Computed values

crystal  space group  theory  remark  total magnetic moment per atom [μB per atom]
Ca3Tb2Si3O12  Ia-3d  r2SCAN meta-GGA  4f moments left out  0.0
Hf2S  P63/mmc, No. 194  r2SCAN+rVV10  -  0.0